First-principles data

crystal; space group; system; method; remark; result
initially bare m-ZrO2(-111) after adsorption of 5.3 HCl/nm²; -; surface unit cell of 1.33 nm²; HSE06//r²SCAN+rVV10; a rebuilt layer, which a real surface needn't reach; "E_VBM − E_vac of the slab -8.45 eV; lowest unoccupied state of the slab, referenced to the vacuum level -3.65 eV"
wurtzite AlN with Mg on 12.5% of the cation sites and Ti on 12.5% of the cation sites; -; stress-free, one quasi-random Al36Mg6Ti6N48 cell; r²SCAN+rVV10; this method missed its lab check; electromechanical coupling coefficient k_t² 12.2 %
surface reaction SiH2N(CH3)2_ads → SiHN(CH3)2_ads + H_ads on single-crystal Mo(321); -; -; rev-vdW-DF2; not checked against measurements; reaction energy with each species adsorbed separately -0.54 eV
gas-phase reaction SiCpCl3 → SiCl3 + Cp; -; -; PBE0-D3(BJ); not checked against measurements; "ΔH_diss(298 K) of the bond 302.1 kJ mol⁻¹; reaction entropy at 298 K and 1 bar 195 J/(mol K)"
4-layer stack of H-MoTe2 in AbA CaC AcA CaC stacking; -; stacking listed bottom to top, anions in uppercase; r²SCAN+rVV10; not checked against measurements; calculated bandgap energy 1.0 eV
low-k organosilicate glass (SiCOH) with a 1:1 CH3:Si ratio (Si22C22O33H66 supercell); -; reaction Si-O + H2 → Si-H + H-O of one molecule with one Si-O bond, site-averaged over 3 representative bonds; r²SCAN+rVV10; "barely checked against measurements; the glass is a bond-switching model; probably about 0.2 eV too low, to judge by coupled cluster on molecules"; "saddle-point energy (isolated molecule + pristine glass taken as zero) 2.68 eV; energy barrier relative to the most stable pre-reaction complex at the bond 2.62 eV"
amorphous SiO2 surface with an OH density of 4.1 nm⁻²; -; "reaction [C2H3O2]* + Hf(MeCp)2Me(OMe) → Me* + [C2H3O2]Hf(MeCp)2(OMe) (Hf(MeCp)2Me(OMe) = methoxo(methyl)bis(methylcyclopentadienyl)hafnium) at a full inhibitor layer of acetic acid (bound by AcOH + OH* → C2H3O2* + H2O; 3.4 per nm²), less one molecule per cell,, in-plane cell area 1.45 nm², pressure of the gas 10 Pa"; transition-state theory on ωB97M-V//r²SCAN+rVV10; "not checked against measurements; an unconfirmed saddle; one patch of a glass that a learned potential made; the slab has a lower form; with estimated vibrations"; base-10 logarithm of the unimolecular rate constant from the adsorbed state in s⁻¹ at 250 °C -7.1
two-atom system of uncharged Tc and In in free space; -; most stable electronic state found, E = 0 for the dissociated atoms; scalar-relativistic LDA; not checked against measurements; "interaction energy ΔE_int at 0.35 Å 8312.4 eV; interaction energy ΔE_int at 0.4 Å 5694.4 eV; interaction energy ΔE_int at 0.45 Å 4069.7 eV; interaction energy ΔE_int at 0.5 Å 3013.5 eV; interaction energy ΔE_int at 0.6 Å 1724.2 eV; interaction energy ΔE_int at 0.7 Å 996.5 eV"
clean (010)-oriented α-MoO3 slab; -; ligand transfer O* + CF4 → O-CF3* + F*, which hands F to a top Mo atom (originally bonded to 6 O), surface unit cell of 1.29 nm²; transition-state theory on HSE06-D3(BJ)//r²SCAN+rVV10; "not checked against measurements; the slab may be too thin"; "log10 of the reaction rate per free site (s⁻¹) from the gas at 1 Torr and 150 °C -39.7; log10 of the reaction rate per free site (s⁻¹) from the gas at 1 Torr and 250 °C -31.6; log10 of the reaction rate per free site (s⁻¹) from the gas at 1 Torr and 350 °C -26.2"
pristine C54-TiSi2(001); -; "reaction Ru(dmpd)2 → Ru(dmpd)* + dmpd* (with further changes of bonds; Ru(dmpd)2 = bis(2,4-dimethylpentadienyl)ruthenium), 1.57 nm² surface unit cell"; RPBE//r²SCAN+rVV10; "r2SCAN+rVV10 missed its lab check on barriers; a higher saddle may lie on the way; crowded by its periodic images; includes a rearrangement of the surface; other bonds change too; the adsorbed molecule has a nearly broken bond; the saddle may be that of another motion; the slab has a lower form"; activation barrier relative to the adsorbed state 1.38 eV
the aqueous cleavage of the Si-Si bond of Si(GeH3)2(OH)-SiH3 (a cluster model of SiGe) by HF; -; 3 further explicit waters, etchant at 1 mol/L, associative path; r²SCAN-D4/SMD//B3LYP-D4; this method missed its lab check; "Gibbs energy of activation at 25 °C taken as the largest increase from the reactants or any preceding minimum 97.3 kJ mol⁻¹; common logarithm of the transition-state theory (TST) rate per bond per second in 1 molar etchant at 25 °C -4.3"
Al(C2H5)2(CH3)* → Al(C2H5)2* + CH3* on Al-terminated Al3Ta(110); -; -; harmonic transition-state theory on RPBE//rev-vdW-DF2; no saddle, as the path falls straight to the products; "log10 k_fwd (s⁻¹) at 200 °C 12.9; log10 k_fwd (s⁻¹) at 300 °C 13.0; log10 k_fwd (s⁻¹) at 400 °C 13.0; 300 °C reverse rate constant per site at unit coverages, log10(k/s⁻¹) 9.8; log10 of the reaction probability per gas-surface collision at 300 °C -6.0"
iridium (Ir); Fm-3m; stretched along [100], otherwise unconstrained; r2SCAN; -; Young's modulus E in the linear elastic regime 492 GPa
diffusion of the Si vacancy along the Σ5 (210)[001] symmetric tilt grain boundary in fluorite NiSi2; -; -; RPBE; not checked against measurements; defect formation energy at the boundary minus that of the same defect in bulk NiSi2 -0.12 eV
IrSi; Pnma; free-standing 0.83 nm thick (100) film, 9 atomic layers, both faces Si-terminated and cut 1.00 Å above the next Ir layer, 300 K, current along [001]; RPBE on rescaled r²SCAN geometries; not checked against measurements; "conductance per unit width in the ballistic limit 6.01 G₀/nm; Sharvin conductance per unit area 0.554 ×10¹⁵ S/m²; ballistic conductance per unit area normalised by its bulk value 1.71; electrical conductivity normalized to the bulk value for the same constant relaxation time 1.64"
regular Zn-O bond near the a-HfO2/a-InGaZn4O7 interface; -; 1.9 Å into the amorphous InGaZn4O7 from interface 2, total charge 0, reaction: Zn-O + H2O → Zn-OH + H-O; HISS; "one path at one site in one model; not checked against measurements"; "forward activation energy 0.83 eV; activation energy for the reverse reaction, Ea,r 0.37 eV; reaction energy, ΔE 0.46 eV"